Simulation summary

With rev-vdW-DF2, we obtain for an ordered monolayer of the phosphonic acid C11H25O4P (R-PO(OH)2 → RPO3H* + H*, R = 11-hydroxyundecyl, H* on a surface anion) on bare m-ZrO₂(-111) surface (2.25 molecules per nm², 1 per cell) (remark: protons moved, so the layer isn't quite the equation's product) a number of gauche defects in the tails of 0 per cell, an average number of bonds between adsorbate and surface, Nb of 3 per molecule and a mean bonding distance between oxygen in the molecule and zirconium in the surface of 2.20 Å.
Calculations on an otherwise bare anatase TiO₂(001) slab carrying 3.1 adsorbed HF per nm² (1.28 nm² cell) with r2SCAN+rVV10 (remark: a rebuilt layer, which a real surface needn't reach; from a provisional projection; the starting surface has a lower form) yield an ICOHP_avg,before of retained Ti–O back bonds for surface Ti that ends up bonded to 1 added F of -4.93 eV and a final-state average ICOHP of the unbroken back bonds to O of surface Ti atoms having 1 added F neighbors of -4.64 eV.
With RPBE, we obtain for Ta at an Al site of the [1-10] Σ9 (221) symmetric tilt grain boundary in NiAl with the CsCl structure (one solute atom per 0.74 nm²) (remark: not checked against measurements; the cut leaves faces that lie above the crystal's plain ones) a free-surface minus interface segregation energy per solute atom (Rice-Wang, negative = embrittling), with the most stable site on either fracture surface of 0.10 eV.
With ωB97M-V//ωB97X-D3(BJ), we obtain for the gas-phase dissociative ionization e⁻ + VEt3(OH) → VEt2(OH)⁺ (rearranged) + C2H5 + 2 e⁻ (remark: not checked against measurements) a thermodynamic threshold (T = 0 K) of 8.50 eV.
With harmonic transition-state theory on rev-vdW-DF2, we obtain for the reaction CCHCHCHCCC* → CCHCHCHC* + C2* on Al/Ru-terminated RuAl(110) (remark: this method missed its lab check on barriers) a log10 of the forward rate constant in s⁻¹ at 200 °C of 6.4, a log10 of the forward rate constant in s⁻¹ at 300 °C of 7.5, a log10 of the forward rate constant in s⁻¹ at 400 °C of 8.4 and a base-10 logarithm of the per-site reverse rate constant in s⁻¹ at 300 °C and unit coverages of 4.9.
With PBEsol on HSE06 geometries, we obtain for Be on Ga's site next to a vacancy of As in zinc-blende GaAs (F-43m) (charge +1, spin 1/2, about Cs symmetry, nucleus: As with 4 Ga at 2.45 to 2.46 Å, 6.19 Å from the atom with the most spin) (remark: this charge is never the stable one) a ⁷⁵As nuclear quadrupole coupling constant of -5.08 MHz and an atomic spin population (Voronoi partitioning) of 0.013 electrons.
Calculations on the reaction Se-Se + HCl → Se-Cl + H-Se of one molecule with one Se-Se bond in a-As₂Se₃ (at one 2.35 Å bond picked for a low transition state and for a low product, with the attacked Se bonded to 1 Se and 1 As, and the leaving Se to 1 Se and 1 As at an angle of 92° to the bond, at the transition state) with r2SCAN+rVV10 (remark: a learned potential made the glass; the highest of 2 saddles) yield an attacked-Se Bader charge of -0.14 e, a net Bader charge on the departing Se of -0.14 e, a q_Bader(Cl of the molecule) of -0.56 e and a q_Bader(transferred H) of 0.20 e.
With r2SCAN, we obtain for the 11 O atoms (those within 4 Å of the defect) at interstitial H (charge -1; as H on metal; nearest metals In at 1.8 Å, Zn at 2.0 Å, Ga at 2.7 Å, In at 2.8 Å and Zn at 2.9 Å) in amorphous oxide with a metal composition of In:Ga:Zn = 3:1:2 (remark: not checked against measurements; a learned potential made the glass; usually not the lowest form at this charge; includes a lasting rearrangement of the glass; without the cell's charged background, about 0.2 eV higher per unit of positive charge) an average initial-state O 1s core-level binding energy shift relative to the same atoms in the defect-free structure of -0.04 eV.
With RPBE//rev-vdW-DF2, we obtain for the reaction H₂O* + I* → HI* + OH* on Si-terminated Mo₅Si₃(110) (remark: not checked against measurements) a ΔE_rxn (species adsorbed separately) of 1.01 eV.
With r2SCAN, we obtain for Sn on Hf's site next to Sr on Hf's site in monoclinic HfO2 (P21/c) (charge -2) (remark: such values missed their lab check, which had only other elements) an initial-state Hf 4f core-level binding energy shift relative to the pristine crystal for an atom 2.9 Å from the defect center of -0.73 eV and an initial-state Hf 4f core-level binding energy shift relative to the pristine crystal for an atom 3.1 Å from the defect center of -0.44 eV.
Calculations on Mo on Sn's site in rutile SnO2 (P42/mnm) (charge 0, spin 1, about C2h symmetry, nucleus: O with 1 Mo at 2.01 Å and 2 Sn at 2.09 Å, 2.01 Å from the atom with the most spin, mean of 2 alike) with HSE06 yield a Fermi contact hyperfine coupling a_iso of ¹⁷O of 3.92 MHz, an electron–nuclear dipolar coupling constant T for ¹⁷O (A∥ = A_iso + 2T) of 1.71 MHz, a ¹⁷O quadrupole coupling constant of 4.34 MHz, an asymmetry parameter of the electric-field-gradient (EFG) tensor of 0.14, an atomic spin population (Voronoi partitioning) of 0.019 electrons and a PAW-sphere s spin population of the atom of -0.001 electrons.
Calculations on the reaction Si2H6* → SiH3SiH2* + H* on Mo(110) precovered with 7.1 F per nm² (1.12 nm² cell) with harmonic transition-state theory on optB88-vdW//rev-vdW-DF2 (remark: the same calculation in rev-vdW-DF2 missed its lab check on clean surfaces' barriers; the layer rearranges into a higher form than its reference, and a lower one may exist; an adsorbate has partly split; an adsorbed state may be short-lived; it may split as it lands) yield a log10 of the forward rate constant in s⁻¹ at 200 °C of 11.6, a log10 of the forward rate constant in s⁻¹ at 300 °C of 11.9 and a log10 of the forward rate constant in s⁻¹ at 400 °C of 12.2.
With r2SCAN, we obtain for an In atom (with a share of the trapped electrons; neighbours O at 2.25, 2.30, 2.31, 2.40 and 2.64 Å; nearest metal Zn at 3.27 Å; 2.5 Å from the defect) at an O vacancy holding one H (charge -1; as H on metal; the missing O was bonded to 1 In, 1 Ga and 1 Zn; nearest metals Zn at 2.2 Å, Ga at 2.2 Å, In at 2.5 Å, Ga at 2.8 Å and Zn at 3.1 Å) in amorphous oxide with a metal composition of In:Ga:Zn = 1:4:1 (remark: not checked against measurements; a learned potential made the glass; it may ionize in a larger cell; metals trap two of the electrons, and in HSE06 such forms are almost never as stable as charge +1; without the cell's charged background, about 0.2 eV higher per unit of positive charge; with the core hole its sign may differ) a ΔEB(In 1s, initial state) with respect to the pristine-film In average of -0.15 eV and an initial-state In 1s core-level binding energy shift relative to the same atom in the defect-free structure of -0.43 eV.
Calculations on the step (CH₃)₃CNH₂* → CH₃C(CH₂)(CH₃)NH₂* + H* on DMPD-precovered Ru(0001) (1.3 DMPD/nm²) (1.59 nm² cell, dmpd: 2,4-dimethylpentadienyl) with harmonic transition-state theory on r2SCAN+rVV10//rev-vdW-DF2 (remark: the same calculation in rev-vdW-DF2 missed its lab check on clean surfaces' barriers; any barrier to entering the layer is left out; may be too fast, as any rise to the separated fragments isn't counted) yield a log10 of the reactive sticking probability at 300 °C, assuming no blocking by the layer of 0.0.
With PW6B95-D3(BJ)//ωB97X-D3(BJ), we obtain for the protonolysis reaction TaH₃Cl₂(g) + H₂(g) → TaH₄Cl(g) + HCl(g) (remark: the same calculation in ωB97M-V missed its lab check on transition metals' reaction enthalpies) an enthalpy change from reactants to products at 298 K of 199.6 kJ/mol.
Calculations on an MFM capacitor at V = 0 (film: Pca21 Hf₀.₅Zr₀.₅O₂ (001), both electrodes: IrO₂ (100) with O termination) (8 cation planes thick, ordered alloy, rutile IrO2 strained to fit the film, abrupt single-domain model, polarization counted from cubic fluorite, with 1/2 N added for each outermost cation at its top interface, at the bottom electrode) with r2SCAN+rVV10 (remark: this method missed its lab check; an electrode reconstructed; includes any change in the interface's bonding) yield an n-type SBH difference between polarization states (away from minus toward the electrode) of 1.95 eV and an effective electrode screening length (λ_eff) of 0.215 Å.
Calculations on an N atom (in C6H14N; bonded to 2 C, and to Ti of the surface) of the adsorbed product of the step SiH3* → SiH2* + H* (earlier: SiH3(NiPr2) dissociates at its bond to NiPr2) on pristine TiN (100) facet (coverage 0.86 per nm²) with PBEsol ΔSCF on r2SCAN+rVV10 geometries (remark: not checked against measurements; the product may have lower forms) yield a N 1s CLS (reference: N bonded to 2 C and Si in SiH₃(NiPr₂) gas, WF of the adsorbate-free surface added) of -3.18 eV.
Calculations on Al₀.₇₅Sc₀.₂₅N in the flat-layer P6_3/mmc-type hexagonal structure (planarity imposed), cation sites 6.25% occupied by Si and 2.08% vacant for charge neutrality (clamped to the wurtzite phase's (0001) plane at +2% biaxial strain, one quasi-random Al32Sc12Si3N48 cell) with r2SCAN+rVV10 yield a mean atomic charge of Al from Bader analysis of 2.52 e, a mean atomic charge of Sc from Bader analysis of 1.87 e, a mean atomic charge of Si from Bader analysis of 3.15 e and a mean atomic charge of N from Bader analysis of -2.34 e.
With r2SCAN, we obtain for the (V(Zn)–Na(Zn)) defect complex in zincblende ZnS (charge -1, atom: Na with 5 S at 2.61 to 2.89 Å and 2 Zn at 2.97 Å, part of the defect) a QTAIM atomic charge of Na in the ground state of 0.85 e.
Calculations on an MFM capacitor at V = 0 (film: Pca21 ZrO₂ (001), both electrodes: TiN (111) with Ti termination) (8 cation planes thick, rock-salt TiN strained to fit the film, abrupt single-domain model, polarization counted from cubic fluorite, with 1/2 O added and 1/2 H added for each outermost cation at its top interface) with LDA on r2SCAN+rVV10 geometries (remark: not checked against measurements; a band edge is near the Fermi level in r2SCAN+rVV10, so carriers may spill into the film; electrons in the film probably pin an interface's barrier) yield a ΦBn(P↑) − ΦBn(P↓), averaged over both interfaces of 0.19 eV.
Calculations on the elementary step SiCl₂* → SiCl* + Cl* on the Cl-precovered (4.4 per nm²) Si-terminated Mo₃Si(110) surface (1.35 nm² cell) with r2SCAN+rVV10//rev-vdW-DF2 (remark: the same calculation in rev-vdW-DF2 missed its lab check on clean surfaces' barriers) yield an activation energy from the adsorbed reactant of 0.54 eV, an activation energy of the reverse reaction from the separately adsorbed products of 0.65 eV and a change in transition-state energy from the clean surface, with both energies relative to the gas of -0.14 eV.
With LAK on r2SCAN geometries, we obtain for a Zn atom (neighbours O at 1.89, 1.94, 1.97 and 2.05 Å; nearest metal Zn at 2.73 Å; 2.72 Å from the defect) at interstitial H (charge +1; as a hydroxyl; nearest metals Ga at 2.4 Å, In at 2.5 Å, Zn at 2.6 Å, Zn at 2.7 Å and In at 3.2 Å) in amorphous oxide with a metal composition of In:Ga:Zn = 2:1:3 (remark: such values missed their lab check; a learned potential made the glass; includes a lasting rearrangement of the glass; the sign means little, as η is near 1) an electric quadrupole interaction constant C_Q(⁶⁷Zn) of -27.8 MHz and an EFG tensor asymmetry of 1.
With PBE0-D3(BJ)/SMD//B3LYP-D4 with no outer waters, we obtain for the aqueous complexation reaction [Au(C₃H₄N₂)(H₂O)₃]3+ + C₃H₄N₂ = [Au(C₃H₄N₂)₂(H₂O)₂]3+ + H₂O (ligand, in any protonation state: imidazole) (remark: the same calculation in ωB97M-V/SMD missed its lab check; the method's mean absolute error on like measurements is 10.0 log units) a log stability constant (log₁₀ K) at 25 °C of 20.9.
With PBEsol, we obtain for monolayer WS₂ with an adsorbed Nb_2 cluster (lowest form found, unreacted with the surface) (remark: the same calculation in r2SCAN+rVV10 missed its lab check; the intact adatom is only metastable) an island binding energy per atom with respect to well-separated adatoms (> 0 if bound) of 1.44 eV and an energy to remove one atom from the cluster as an isolated adatom of 2.87 eV.
Calculations on interstitial hydrogen in amorphous Ga₂O₃ (180-atom sample no. 6) with r2SCAN + transition-state theory (remark: a learned potential made the glass; the activation energy is too high, to judge by measurements) yield a log10 of the defect diffusion coefficient in cm²/s at 100 °C, with the Fermi level at the CBM and trapping at charge -1 of -22.5, a log10 of the defect diffusion coefficient in cm²/s at 200 °C, with the Fermi level at the CBM and trapping at charge -1 of -18.1, a log10 of the defect diffusion coefficient in cm²/s at 300 °C, with the Fermi level at the CBM and trapping at charge -1 of -15.2 and a log10 of the defect diffusion coefficient in cm²/s at 400 °C, with the Fermi level at the CBM and trapping at charge -1 of -13.2.
Calculations on the aqueous oxidation of the Si-Sb bond of SiH2(OH)-SbH2 (a cluster model of antimony-doped silicon) by peracetic acid (3 further explicit waters, etchant at 1 mol/L, multistep oxidation) with ωB97M-V/SMD//B3LYP-D4 (remark: this method missed its lab check) yield an electronic energy change from the isolated reactants to the first TS (silicon–oxygen bond formation and hydrogen transfer) of 24.7 kJ/mol, an electronic energy of the intermediate (IM, adduct) relative to the separated-reactant asymptote of 21.7 kJ/mol and an electronic energy of the second transition state relative to the separated reactants (Sb-O forms, Si-Sb breaks, O-O breaks and 2 H transfers) of 32.7 kJ/mol.
Calculations on the Au(Mg) defect in MgO (charge -1, atom: O with 5 Mg at 1.93 to 2.11 Å and 1 Au at 2.35 Å, 2.3 Å from the defect) with r2SCAN yield a QTAIM atomic charge of O in the ground state of -1.56 e and a Δq_Bader(O) relative to the pristine bulk of 0.11 e.
Calculations on C on P's site next to interstitial H in zinc-blende InP (F-43m) (charge 0, atom: P with 4 In at 2.50 to 2.59 Å, 3.6 Å from the defect) with r2SCAN ΔSCF (remark: such values missed their lab check, which had only other elements; one k-point can split like atoms by about 0.3 eV) yield a ΔBE(P 2p) vs. defect-free bulk of 0.20 eV, a P 2p initial-state CLS vs. defect-free bulk of 0.21 eV and a ΔEB(P 2p) due to final-state effects (vs. the pristine host) of -0.01 eV.
Calculations on the band of the antisymmetric C-H stretch of CH3 bonded to N (the lower in wavenumber of 2 such; 5 modes per cell) at the reacting site after the step Si-H* + Hf(NEtMe)4 → Si-Hf(NEtMe)3* + HNEtMe on H:Si₀.₅Ge₀.₅(100)-2×1 with both atoms of every dimer singly H-terminated (1.2 nm² cell) with r2SCAN+rVV10 (remark: one random arrangement of the alloy; the product may have lower forms) yield an intensity-weighted average harmonic wavenumber of 2987 cm⁻¹, a 0→1 transition wavenumber (Morse oscillator estimate) of 2852 cm⁻¹ and a harmonic freq. (deuterated, H → D) of 2209 cm⁻¹.
With r2SCAN, we obtain for an O atom (bonded to 1 Ga and 2 Zn; 3.18 Å from the defect) at interstitial H (charge +1; as a hydroxyl; nearest metals Zn at 2.3 Å, Zn at 2.5 Å, Ga at 2.6 Å, Zn at 2.8 Å and Zn at 2.9 Å) in amorphous gallium zinc oxide with an atomic Ga:Zn ratio of 1:2 (remark: such values missed their lab check; a learned potential made the glass) a nuclear quadrupole coupling constant C_Q of ¹⁷O of 4.86 MHz and an EFG tensor asymmetry of 0.40.
Calculations on an O atom (bonded to 1 In and 2 Ga; 3.92 Å from the defect) at an O vacancy (charge +2; the missing O was bonded to 1 In and 2 Ga; nearest metals Ga at 1.7 Å, Ga at 1.8 Å, In at 2.1 Å, Ga at 2.9 Å and Ga at 3.2 Å) in amorphous indium gallium oxide with an atomic In:Ga ratio of 1:1 with r2SCAN (remark: not checked against measurements; a learned potential made the glass; includes a lasting rearrangement of the glass; without the cell's charged background, about 0.2 eV higher per unit of positive charge; with the core hole its sign may differ) yield a ΔEB(O 1s, initial state) with respect to the pristine-film O average of 0.42 eV and an initial-state O 1s core-level binding energy shift relative to the same atom in the defect-free structure of 0.54 eV.
With r2SCAN+rVV10, we obtain for the band of the N-C stretch of CH2 bonded to C and N (mixed with the N-C stretch of CH3 bonded to N; 2 modes per cell) at the reacting site after the step O-H* + O-Hf(NEtMe)3* → (O)2Hf(NEtMe)2* + HNEtMe (earlier: Hf(NEtMe)4 binds at O-H and loses NEtMe as HNEtMe) on a-SiO₂ surface at a coverage of 4.1 OH/nm² (1.5 nm² cell) (remark: such values missed their lab check in r2SCAN+rVV10; one small patch, and a learned potential made the glass; the product may have lower forms) a harmonic wavenumber of the lowest mode in the band of 1163 cm⁻¹, a harmonic wave number of the uppermost mode in the band of 1181 cm⁻¹, a harmonic frequency (E ⊥ surface) of 1180 cm⁻¹ and a harmonic IR band position for light polarized parallel to the surface of 1169 cm⁻¹.